α-cristobalite SiO2(101) with 4.9 single silanols per nm², band of the C-H stretch of CH bonded to two C and Ru (5 modes per cell) at the reacting site before the step O-Ru(C5H5)(CO)2* + H2O → O-Ru(OH)(CO)2* + CpH (earlier: RuCpEt(CO)2 binds at O-H and loses Et as C2H6), 1.6 nm² cell; rev-vdW-DF2; avg. bond length (stretching bonds): 1.089 angstrom